DFT results

Task: estimate the PBEsol ΔSCF on r2SCAN+rVV10 geometries result for an F atom (bonded to C) of intact adsorbed CHF3 on bare m-HfO₂(001) surface (surface concentration Γ = 0.95 nm⁻²) (remark: not checked against measurements; the surface is metastable, as it has a lower form; a bond of the surface opens).
Answer: F 1s binding energy shift relative to F bonded to C in gas-phase CHF₃ 0.54 eV

Task: estimate the LAK ΔSCF on r2SCAN geometries result for an O atom (of a hydroxyl; neighbours Ga at 1.88 Å (which has 4 O), Zn at 2.07 Å (5 O); H at 0.969 Å; 0.97 Å from the defect) at interstitial H (charge +1; as a hydroxyl; nearest metals Ga at 2.4 Å, Zn at 2.5 Å, Ga at 2.8 Å, Zn at 2.9 Å and Ga at 3.1 Å) in amorphous phase of In-Ga-Zn-O with 3:2:1 cation stoichiometry (remark: a learned potential made the glass; without the cell's charged background, about 0.2 eV higher per unit of positive charge).
Answer: O 1s BE shift vs. mean O BE of the defect-free film 1.74 eV

Q: What does rev-vdW-DF2 give for AlCp adsorbed on Al/Ru-terminated RuAl(110) (remark: this method missed its lab check; an adsorbate's ring lies on the surface, and has nearly left its metal)?
A: The formation energy (against AlCp(g)) is -2.99 eV and the formation energy w.r.t. Al(s) + CH₄(g) + H₂(g) is 3.73 eV.

Task: estimate the HSE06 result for a complex of a substitutional Al dopant and a substitutional Pt dopant in c-silicon (global-minimum configuration found for each charge state).
Answer: trap level Et − Ev (+1/0) 0.35 eV, pressure coefficient of ε(+1/0) − EV -2 meV/GPa and pressure coefficient of the energy separation from the (+1/0) level up to the CBM -16 meV/GPa

Q: What does transition-state theory on r2SCAN+rVV10 give for the reaction O-H* + Si2Cl6 → O-SiCl3* + SiHCl3 (first ligand exchange; SiCl3 = trichlorosilyl) on OH-terminated amorphous SiO₂ (4.1 OH nm⁻²) (in-plane supercell area of 1.45 nm²) (remark: this method missed its lab check on barriers; a lower path may exist; one patch of a glass that a learned potential made)?
A: The log10 of the pseudo-first-order rate constant (s⁻¹) for reaction of a free site with the gas at 1 Torr and 100 °C is -12.7, the log10 of the pseudo-first-order rate constant (s⁻¹) for reaction of a free site with the gas at 1 Torr and 200 °C is -10.1, the log10 of the pseudo-first-order rate constant (s⁻¹) for reaction of a free site with the gas at 1 Torr and 300 °C is -8.4, the log10 of the pseudo-first-order rate constant (s⁻¹) for reaction of a free site with the gas at 1 Torr and 400 °C is -7.1, the log10 k for the surface reaction of the adsorbed reactant (k in s⁻¹, 100 °C) is -9.4 and the log10 k for the surface reaction of the adsorbed reactant (k in s⁻¹, 200 °C) is -5.0.

Task: estimate the ωB97M-V//ωB97X-D3(BJ) result for gaseous Sc(OH)(OiPr) (name: hydroxo(isopropoxo)scandium) (remark: not checked against measurements).
Answer: adiabatic ionization energy 5.71 eV

Task: estimate the r2SCAN-D4/SMD//B3LYP-D4 result for the aqueous cleavage of the Sn-O bond of Sn(OH)2F-OSn(OH)3 (a cluster model of SnO2) by HF (3 further explicit waters, etchant at 1 mol/L, a path on which the metal first binds the new group) (remark: this method missed its lab check; the change with temperature is unreliable; the metal has fewer neighbors than in many solids, so may react far more easily than its film; the metal may hold too few waters; ωB97M-V's barriers on metals are below measured ones; forms with a further bridge, which can be much lower, were left out).
Answer: log10(k_Eyring/s⁻¹) per bond at 80 °C with 1 mol/L etchant 4.5

Q: What does HSE06 on r2SCAN geometries give for a Ga atom (bonded to 4 O; 3.90 Å from the defect) at an O vacancy with one H 2.7 Å away (charge -1; as H on metal; the missing O was bonded to 2 In and 1 Zn; the metals nearest to the vacant site are Zn at 1.7 Å, In at 1.7 Å, In at 2.3 Å, Zn at 3.2 Å and In at 3.3 Å) in low-density a-InGaZnO₄ (ρ = 5.53 g/cm³) (remark: such values missed their lab check; a learned potential made the glass; metals trap two of the electrons, and in HSE06 such forms are almost never as stable as charge +1)?
A: The ⁷¹Ga quadrupole coupling C_Q (eQV_zz/h) is -15.0 MHz.

Q: What does r2SCAN give for an O atom (bonded to 4 Zn; 3.25 Å from the defect) at interstitial H (charge -1; as a hydroxyl; nearest metals Zn at 2.3 Å, Zn at 2.4 Å, Ga at 2.6 Å, Zn at 2.9 Å and Ga at 2.9 Å) in a-GaZnO (Ga:Zn = 1:1) (remark: not checked against measurements; a learned potential made the glass; metals trap two of the electrons; includes a lasting rearrangement of the glass; without the cell's charged background, about 0.2 eV higher per unit of positive charge; with the core hole its sign may differ)?
A: The O 1s binding energy shift without final-state effects, relative to the O average in the defect-free film is -0.51 eV and the initial-state contribution to the O 1s binding energy shift, referenced to the same atom with no defect present is -0.26 eV.

Task: estimate the r2SCAN result for Hf₀.₅Zr₀.₅O₂ (polar orthorhombic, No. 29) doped with Y and P on 6.25% and 6.25% of the cation sites respectively (stress-free, Hf₁₄Zr₁₄Y₂P₂O₆₄ SQS supercell, one configuration) (remark: not checked against measurements).
Answer: Hill-averaged bulk modulus 176 GPa and shear modulus G (VRH) 83 GPa

Q: What does HSE06 on r2SCAN geometries give for a Ga atom (neighbours O at 1.83, 1.83 and 1.84 Å; H at 1.60 Å; nearest metal Ga at 3.10 Å; 1.6 Å from the defect) at an O vacancy holding one H (charge +1; as H on metal; the missing O was bonded to 1 In and 2 Ga; nearest metals Ga at 1.7 Å, In at 2.0 Å, Ga at 2.6 Å, Ga at 3.3 Å and In at 3.4 Å) in amorphous In-Ga oxide (In:Ga = 1:2) (remark: such values missed their lab check; a learned potential made the glass)?
A: The ⁷¹Ga quadrupole coupling C_Q (eQV_zz/h) is -10.0 MHz and the EFG asymmetry parameter η is 0.49.

Q: What does rev-vdW-DF2//r2SCAN+rVV10 give for the ligand transfer F* + Sn(acac)2 → acac* + SnF(acac), which hands acac to a top Hf atom (originally bonded to 6 F) on (100) surface of HfF₄ (surface area of 1.52 nm² per cell) (remark: r2SCAN+rVV10 missed its lab check on barriers; a lower path may exist; no saddle was found)?
A: The E(TS) − E(adsorbed state) is 0.46 eV.

Q: What does HSE06+rVV10 on r2SCAN+rVV10 geometries give for Cd single atom on a free-standing 1H-MoSe₂ monolayer with a single O-for-Se substitution in the top Se layer (remark: not checked against measurements)?
A: The Eb(top→bottom) through the sheet, referenced to the landing site is 4.45 eV and the penetration barrier from below, relative to the landing site is 4.22 eV.

Task: estimate the HSE06 (partly with r2SCAN force constants) + T-matrix result for Al-site Bi in α-alumina (No. 167) (electrically neutral) (remark: not checked against measurements).
Answer: lowest frequency of resonant phonon scattering, identified from phase shifts, sharp or broad 2.9 THz

Task: estimate the rev-vdW-DF2 result for an ordered monolayer of the thiol C7H8S (R-SH → RS* + H*, R = benzyl, H* on a surface anion) on bare wurtzite ZnO(10-10) (3.98 molecules per nm², 2 per cell).
Answer: mean number of adsorbate–substrate bonds 1.5 per molecule and mean bond length between adsorbate S and surface Zn 2.35 Å

Q: What does LAK on r2SCAN geometries give for Li-doped ZnTe (F-43m, 5.6×10²⁰ cm⁻³, 3.12% of Zn sites substituted) (periodically repeated neutral impurity, at the pure host's r2SCAN+rVV10 lattice constants, SOC not included) (remark: the same calculation in HSE06 missed its lab check)?
A: The computed ΔEg (undoped host, same hole density, jellium background) is 0.003 eV, the increase in the optical gap ΔEg,opt (undoped host, equal hole density in jellium) is 0.293 eV, the hole effective mass from the plasma frequency (undoped host in jellium, same p) is 0.530 mₑ and the bare plasma energy of the undoped host with the same number of holes in jellium is 1.20 eV.